Computed values

| Formula | Symmetry | System | Functional | Nearest-neighbour distance dNN of Al (neighbour: Si), charge +3 [Å] | Nearest-neighbour distance dNN of Al (neighbour: Si), charge +2 [Å] | Nearest-neighbour distance dNN of Al (neighbour: Si), charge +1 [Å] |
|---|---|---|---|---|---|---|
| FeSi-type RuSi | P213 | interstitial Al | HSE06 | 2.25 | 2.25 | 2.20 |